Within DFT (PBEsol), NaScHgCd [P4mm] is found to have a lowest Γ-point phonon frequency excluding acoustic modes (imaginary reported as negative) of 72.63 cm-1.
H$_{\mathrm{i}}^{0}$ in orthorhombic C1 Ge1 Si4 [#44] (30-atom supercell, referenced to the pure elements) was studied in SevenNet-l3i5 (machine-learned potential) (remark: doubtful: it relaxed to a cell whose proportions differ from the given one's by over 8%), where its formation energy equals 0.04 eV.
In the lab, Mn (I-43m) shows a work function of 3.8 eV (photoelectric). Within DFT (PBEsol), the (110) surface of Mn [Fm-3m] (13.5 Å film) (remark: doubtful) is found to have an electron work function of 4.45 eV.
orthorhombic Nb1 Si4 Ti1 [#22] was studied in r2SCAN+rVV10, where its density of electronic states g(E) within roughly 0.2 eV on either side of the Fermi level equals 0.247 states/eV per atom.
tetragonal O8 Si1 Sn1 Ti1 Zr1 [#119] was studied in DFT (PBEsol), where its m$_{h}$* (harmonic average over directions) equals 3.553 m₀.
Within revPBE+D3(BJ), zinc-blende CdTe(1 1 0) surface [#216] (thickness t = 9.4 Å) (remark: doubtful: it includes the strain energy of another functional's geometry) is found to have a surface energy γ of 0.41 J m⁻².
Within DFT (PBEsol), a thin (110)-oriented layer of Cl6 Cs2 W1 (approx. thickness 7 Å, I instead of the outermost Cl) is found to have a mean nearest-neighbour distance of 2.692 Å, a thickness between the outermost atoms of 7.750 Å and a substituent–host nearest-neighbor distance in the film of 2.671 Å.
Within LAK, Ni$_{\mathrm{Pt}}$ in fcc Pt (12.5% Ni-doped) is found to have a density of electronic states g(E) within roughly 0.4 eV on either side of the Fermi level of 1.069 states/eV per atom, a spin polarization near E$_{F}$ of -42.65 % and a highest spin magnetic moment among all atomic sites of 1.186 Bohr magnetons.
Within DFT (PBEsol), NaCl-type LiH(1 1 0) surface (thickness t = 9.9 Å) is found to have an ionization energy of 4.14 eV.
β-Y$_{2}$Si$_{2}$O$_{7}$ [#12] was studied in GLLB-SC, where its theoretical E$_{gap}$ equals 8.89 eV.
orthorhombic Mo1 Ta1(1 0 0) surface [#65] (thickness t = 11.2 Å) was studied in DFT (PBEsol), where its electron work function equals 3.99 eV.
monoclinic Mo1 Si4 W1 [#12] was studied in DFT (PBE) (remark: doubtful: it includes the strain energy of another functional's geometry), where its ΔH$_{f}$ equals -0.41 eV per atom.